With r2SCAN+rVV10, we obtain for TaTi5 (P6/mmm) a density of states N(E) averaged over approximately E_F ± 0.2 eV of 1.037 states/eV per atom. With PET-OMat-S (machine-learned potential), we obtain for TaRu3 (Pm-3m) a Voigt–Reuss–Hill shear modulus of 113.9 GPa, a Hill-averaged Young's modulus of 297.8 GPa, an elastic stiffness c11 of 354.2 GPa, an elastic stiffness c12 of 209.0 GPa, an elastic stiffness c44 of 154.1 GPa and a Poisson's ratio (Hill) of 0.307. With DFT (PBEsol), we obtain for GdAgSe2 (I4_1md) (pressurized to 1.5 GPa) a maximum local spin moment of 6.734 μ_B. Calculations on Nb3Ru5Ni4 (Pmmm) (-3% biaxial strain in the (100) plane) with r2SCAN+rVV10+SOC yield a mean atomic volume of 12.9 A^3/atom. Calculations on Cu2InBSe4 (C2) with PET-OMat-S (machine-learned potential) yield a mean atomic volume of 21.1 A^3/atom. Calculations on a two-dimensional structure of Mo2S2SeTe with HSE06 hybrid DFT (remark: doubtful) yield an ionization potential (IP) of 6.08 eV. Calculations on MgHg2ZnSe4 (Fmm2) with DFT (PBEsol) yield a computed band gap of 0.25 eV. Calculations on CaMnCl5 (C2/c) with HSE06 hybrid DFT (remark: doubtful) yield a computed band gap of 1.00 eV. With DFT (PBEsol), we obtain for KNaPH (P3m1) (uniaxially strained by +1.5% along [11-20]) an average electron effective mass of 0.27 m_0. With r2SCAN meta-GGA, we obtain for BiCsSe2 (R-3m) (fixed SmCsSe2 cell) a Voigt–Reuss–Hill shear modulus of 19.01 GPa, a Hill-averaged Young's modulus of 47.92 GPa, an elastic stiffness c11 of 58.82 GPa, an elastic stiffness c12 of 15.05 GPa and an elastic stiffness c13 of 23.43 GPa. With PBEsol+DMFT, we obtain for VFe2Ni3 (P4/mmm) (+2.4% (001) biaxial strain) a maximum long-time d-shell magnetic moment in the paramagnetic phase of 2.235 μ_B and a highest instantaneous on-site magnetic moment of the d electrons of 2.587 μ_B. Calculations on Bi7SbTe12 (Pm) with PET-OMAD-S+D3(BJ) (machine-learned potential) yield a lowest zone-center optical phonon frequency (negative if imaginary) of 23.70 cm^-1.